DFT results

Within r²SCAN, orthorhombic Ir2MgLa3 (space group Ibam, orthorhombic) is found to have a λ_dip (reflectance) of 510 nm and a minimum reflectance of the dip of 37 %.

Within r2SCAN+rVV10, SrY2Se3 (space group P-3m1) is found to have a λ_dip (reflectance) of 440 nm and a minimum reflectance of the dip of 6 %.

hexagonal Al3Ni2Y (space group P6/mmm, hexagonal) was studied in r²SCAN, where its λ_dip (reflectance) equals 450 nm and its minimum reflectance of the dip equals 41 %.

CaLaNi4 (space group F-43m) was studied in r²SCAN, where its λ_dip (reflectance) equals 520 nm and its minimum reflectance of the dip equals 49 %.

Within r²SCAN, cubic RhRuScSb (space group F-43m, cubic) is found to have a λ_dip (reflectance) of 460 nm and a minimum reflectance of the dip of 45 %.

Within r²SCAN, orthorhombic SnGaAg (space group Imm2, orthorhombic) is found to have a λ_dip (reflectance) of 420 nm and a minimum reflectance of the dip of 65 %.

Within r²SCAN, hexagonal Rh3Ca5 (space group P6_3/mcm, hexagonal) is found to have a λ_dip (reflectance) of 430 nm and a minimum reflectance of the dip of 45 %.

Ba2Mg2SnSi (space group P4mm) was studied in r²SCAN, where its λ_dip (reflectance) equals 430 nm and its minimum reflectance of the dip equals 44 %.

Sc4NiRu2 (space group R-3m) was studied in r²SCAN, where its λ_dip (reflectance) equals 460 nm and its minimum reflectance of the dip equals 44 %.

EuB6 (space group Pm-3m) was studied in r²SCAN, where its λ_dip (reflectance) equals 740 nm and its minimum reflectance of the dip equals 19 %.

Within r²SCAN, monoclinic Zn9Au3Y (space group C2/m, monoclinic) is found to have a λ_dip (reflectance) of 480 nm and a minimum reflectance of the dip of 51 %.

Within r²SCAN, tetragonal InAu2Tb2 (space group P4/mbm, tetragonal) is found to have a λ_dip (reflectance) of 540 nm and a minimum reflectance of the dip of 44 %.

orthorhombic Ni2Sc2Si (space group Immm, orthorhombic) was studied in r²SCAN, where its λ_dip (reflectance) equals 550 nm and its minimum reflectance of the dip equals 45 %.

Within r²SCAN, SrCa2Mg2In2 (space group R-3m) is found to have a λ_dip (reflectance) of 420 nm and a minimum reflectance of the dip of 48 %.

tetragonal PtRh6Ni (space group P4/mmm, tetragonal) was studied in r²SCAN, where its λ_dip (reflectance) equals 420 nm and its minimum reflectance of the dip equals 71 %.

cubic GaZnEu2 (space group Fm-3m, cubic) was studied in r²SCAN, where its λ_dip (reflectance) equals 680 nm and its minimum reflectance of the dip equals 50 %.